First-principles data

According to HSE06 hybrid DFT, substitutional manganese in diamond-cubic Ge (most favourable atomic arrangement for each defect charge) has an isotropic elastic dipole in charge state -2 with the Fermi level at the VBM (positive for lattice expansion) of 4.2 eV.
At the GGA-PBEsol level, S on Si's site in NiSi2 in Fm-3m (remark: not checked against measurements) shows an isotropic elastic dipole (positive for lattice expansion) of 2.7 eV.
At the r2SCAN meta-GGA level, Re on Si's site in diamond cubic Si in Fd-3m (in its lowest form at each charge) shows an isotropic elastic dipole in charge state -1 with the Fermi level at the VBM (positive for lattice expansion) of 0.2 eV.
According to r2SCAN meta-GGA, carbon on the nitrogen site in rock-salt TiN in Fm-3m, no. 225 (remark: not checked against measurements) has an isotropic elastic dipole (positive for lattice expansion) of 2.3 eV.
At the GGA-PBEsol level, substitutional magnesium in Mo in Im-3m, no. 229 (remark: this method missed its lab check) shows an isotropic elastic dipole (positive for lattice expansion) of 1.2 eV.
At the r2SCAN meta-GGA level, substitutional manganese in Nb in Im-3m, no. 229 (remark: the same calculation in PBEsol missed its lab check) shows an isotropic elastic dipole (positive for lattice expansion) of -4.1 eV.
According to DD-r2SCAN, an arsenic-on-boron antisite defect in cubic BAs in F-43m, no. 216 (most favourable atomic arrangement for each defect charge) (remark: not checked against measurements) has an isotropic elastic dipole in charge state +2 with the Fermi level at the VBM (positive for lattice expansion) of 15.6 eV.
According to DD-r2SCAN, tin on the magnesium site in MgO (magnesium oxide) in Fm-3m, no. 225 (most favourable atomic arrangement for each defect charge) (remark: not checked against measurements) has an isotropic elastic dipole in charge state 0 (positive for lattice expansion) of 19.4 eV.
At the GGA-PBEsol level, Fe on Pt's site in Pt in Fm-3m (remark: this method missed its lab check) shows an isotropic elastic dipole (positive for lattice expansion) of -4.7 eV.
According to r2SCAN meta-GGA, O on F's site in CaF2 in Fm-3m (in its lowest form at each charge) (remark: not checked against measurements) has an isotropic elastic dipole in charge state -1 with the Fermi level at the VBM (positive for lattice expansion) of 3.1 eV.
According to GGA-PBEsol, cadmium on the nickel site in B2 NiAl (remark: not checked against measurements) has an isotropic elastic dipole (positive for lattice expansion) of 12.1 eV.
At the GGA-PBEsol level, substitutional magnesium in fcc Cu (remark: this method missed its lab check) shows an isotropic elastic dipole (positive for lattice expansion) of 5.6 eV.
According to RPBE, substitutional silver in bcc W (remark: the same calculation in PBEsol missed its lab check) has an isotropic elastic dipole (positive for lattice expansion) of 2.5 eV.
At the HSE06 hybrid DFT level, a sodium interstitial defect in zinc-blende SiGe (ordered phase of the alloy, lowest-energy point on the hopping path) (remark: not checked against measurements) shows an isotropic elastic dipole in charge state +1 with the Fermi level at the VBM (positive for lattice expansion) of 8.5 eV.
According to DD-r2SCAN, substitutional zinc in diamond (C) (most favourable atomic arrangement for each defect charge) has an isotropic elastic dipole in charge state -2 with the Fermi level at the VBM (positive for lattice expansion) of 31.0 eV.
According to GGA-PBEsol, interstitial B in rock-salt TiC in Fm-3m (in the lowest form on its migration path) (remark: not checked against measurements) has an isotropic elastic dipole (positive for lattice expansion) of 11.6 eV.